{"formula": "Sc2ZrAl6", "sg": "P6/mmm", "case": "neutral antisite Al on the Zr sublattice, 54-site supercell", "xc": "DFT-r2SCAN", "DOS within ~0.4 eV of EF [states/eV per atom]": 0.335}